{"compound": "gas-phase dissociative electron attachment e⁻ + Hf(NiPr2)(OMe)3 → Hf(OMe)3⁻ + NiPr2", "method": "ωB97M-V//ωB97X-D3(BJ)", "remark": "not checked against measurements", "thermochemical threshold energy at 0 K [eV]": 3.69}